formula & symmetry & system & method & remark & result & measured \\
\hline
orthorhombic ordered Ge$_{0.5}$Sn$_{0.25}$Si$_{0.25}$O$_2$ & Pmmm & - & evGW0@PBEsol & - & computed VBM–CBM gap 4.1 eV & - \\
rhombohedral ordered In$_{0.75}$Al$_{0.25}$P$_{0.375}$As$_{0.625}$ & R3m & - & PET-OMat-S (machine-learned potential) & - & modulus of rigidity (Hill average) 29.74 GPa; E$_{VRH}$ 75.76 GPa; elastic constant C$_{11}$ 99.62 GPa; elastic constant C$_{12}$ 36.17 GPa; elastic constant C$_{13}$ 29.76 GPa; elastic constant C$_{33}$ 111.9 GPa & - \\
tetragonal La$_2$Au$_3$Al$_4$Ge (lanthanum gold aluminum germanide) & P$\bar{4}$m2 & uniaxially strained by -1% along [100] & r2SCAN & - & volume 21 Å³ per atom & - \\
orthorhombic HfPtO$_4$ (hafnium platinum oxide) & Cmmm & optimized from a Cmmm geometry & SevenNet-0+D3(BJ) (machine-learned potential) & - & E$_f$ -2.0 eV per atom & - \\
orthorhombic ordered Mg$_{0.5}$Zn$_{0.5}$LaGe & Immm & cell parameters taken from MgZnLa$_2$Sn$_2$ & HSE06 & - & electronic DOS in a window of about ±0.2 eV centered on the Fermi energy 0.359 states/eV per atom; modulus of rigidity (Hill average) 30.94 GPa; E$_{VRH}$ 71.82 GPa; Poisson's ratio (Voigt–Reuss–Hill average) 0.161; longitudinal acoustic velocity (polycrystalline average) 3.858 km/s; polycrystalline shear wave velocity 2.453 km/s & - \\
monoclinic ordered In$_{0.6}$Al$_{0.4}$As$_{0.2}$Sb$_{0.8}$ & C2 & - & sX-LDA & - & computed VBM–CBM gap 0.6 eV & - \\
Ba4AsTe2I & I4/mmm & - & r2SCAN & - & crystallographic density D$_x$ 4.858 g/cm3; average distance from each atom to its closest neighbor 3.377 Å; unit-cell parameter a 6.977 Å; unit cell dimension c 14.13 Å; mean distance between the arsenic site and the 6 closest atoms 3.385 Å & - \\
tetragonal LaAu$_4$Sn$_3$ intermetallic & P4/mmm & - & HSE06 & - & E$_f$ -0.4 eV per atom & - \\
monoclinic Hf$_2$Ti$_2$SnS$_{10}$ (hafnium titanium tin sulfide) & C2/m & - & PET-MAD-S 1.6+D3(BJ) (machine-learned potential) & - & E$_f$ -1.5 eV per atom & - \\
tetragonal ZrTa$_2$Fe$_3$ intermetallic & P4/mmm & FM spin arrangement & BEEF-vdW & - & volume 15 Å³ per atom & - \\
orthorhombic FeCoPtNi intermetallic & Pmmm & - & MS2 & doubtful: it includes the strain energy of another functional's geometry & E$_f$ -0.2 eV per atom & - \\
tetragonal CoNi$_5$Al$_2$ intermetallic & I4/mmm & - & PET-OMat-S (machine-learned potential) & - & E$_f$ -0.4 eV per atom & - \\
monoclinic LaAuSe$_2$ (lanthanum gold selenide) & Pc & - & HSE06 & - & computed VBM–CBM gap 2.5 eV & - \\
trigonal Eu$_2$O$_2$Se & P$\bar{3}$m1 & uniaxially strained by +4.5% along [11$\bar{2}$0] & PBEsol+SOC & - & magnetic moment per atom 2.4 μB per atom & - \\
FeSi5 & I4/mcm & on the lattice of FeGa5 & PBEsol+DMFT & - & largest local d moment surviving at long times in the paramagnet 0.483 μ_B; highest instantaneous on-site magnetic moment of the d electrons 1.768 μ_B; quasiparticle mass enhancement 1.318 & - \\
YZrSbO6 & P312 & - & PBEsol & - & crystallographic density D$_x$ 5.549 g/cm3; average distance from each atom to its closest neighbor 2.046 Å; unit-cell parameter a 5.354 Å; unit cell dimension c 4.796 Å; mean distance between the yttrium site and the 6 closest atoms 2.298 Å & - \\
As2S2Se & R3m & on the lattice of Sb2S2Se & HSE06+D3(BJ) & - & computed minimum direct band gap 1.123 eV; directional harmonic mean hole mass ⟨1/m$_h$*⟩⁻¹ 0.800 m_0 & - \\
Rb2MgIBr3 & Immm & at 6 GPa & r2SCAN & - & computed minimum direct band gap 4.870 eV & - \\
tetragonal Ti$_2$MnPt$_2$CoAl$_2$ & P$\bar{4}$m2 & - & r2SCAN & doubtful: it includes the strain energy of another functional's geometry & E$_f$ -0.8 eV per atom & - \\
orthorhombic W$_2$Ru$_5$Co intermetallic & Amm2 & - & HSE06 & - & electronic DOS in a window of about ±0.2 eV centered on the Fermi energy 0.541 states/eV per atom; modulus of rigidity (Hill average) 192.2 GPa; E$_{VRH}$ 486.3 GPa; Poisson's ratio (Voigt–Reuss–Hill average) 0.265; longitudinal acoustic velocity (polycrystalline average) 6.460 km/s; polycrystalline shear wave velocity 3.651 km/s & - \\
rhombohedral Ti$_2$Pt$_3$Rh$_3$ intermetallic & R$\bar{3}$m & - & PBEsol & - & electronic DOS in a window of about ±0.2 eV centered on the Fermi energy 0.573 states/eV per atom & - \\
trigonal Zn$_4$TaNbO$_9$ (zinc tantalum niobium oxide) & P3c1 & - & HSE06 & - & computed minimum direct band gap 4.540 eV & - \\
Sc5Co4Sb & P4/mmm & spins alternating (110) planes & PBEsol & - & electronic DOS in a window of about ±0.4 eV centered on the Fermi energy 0.567 states/eV per atom; spin polarization ratio near the Fermi energy 2.79 %; energy relative to the ferromagnetically initialized state -3.43 meV per Co atom & - \\
rhombohedral NaCrSe$_2$ (sodium chromium selenide) & R$\bar{3}$m & - & r2SCAN & - & largest single-site spin moment (m$_{max}$) 2.932 μ_B & ordered moment 2.3 μB (for Cr, neutron diffraction) \\
orthorhombic Mn$_5$CoIn$_6$ intermetallic & Immm & - & PBEsol & - & magnetic moment per atom 1.2 μB per atom & - \\
A15 Cr$_3$Ru & - & - & PBEsol & - & E$_f$ 0.1 eV per atom & - \\
hexagonal SiC & P6$_3$/mmc & - & rev-vdW-DF2 & - & computed VBM–CBM gap 0.7 eV & SiC (6H, P63mc): band gap 3.0 eV (298 K) \\
tetragonal Mg$_4$GaPb$_5$ intermetallic & P4/mmm & - & SevenNet-0 (machine-learned potential) & without LO-TO splitting & highest phonon wavenumber at q = 0 (without LO–TO splitting) 148 cm^-1 & - \\
orthorhombic Ti$_2$N$_2$S & Cmc2$_1$ & - & PBEsol & - & static dielectric constant 15 & - \\
Pb2Zn2S3Te & R3m & - & HSE06 & - & volume 28 Å³ per atom & - \\
monoclinic Pd$_3$PtNi$_6$ intermetallic & Cm & Cm atomic arrangement with 41% mixed pairs & PET-OMat-S (machine-learned potential) & - & bulk modulus 189 GPa & - \\
tetragonal Co$_4$Rh$_5$Zn intermetallic & P4/mmm & uniaxially strained by -1% along [100] & PBEsol+DMFT & - & largest local d moment surviving at long times in the paramagnet 0.820 μ_B; highest instantaneous on-site magnetic moment of the d electrons 1.684 μ_B; quasiparticle mass enhancement 1.911 & - \\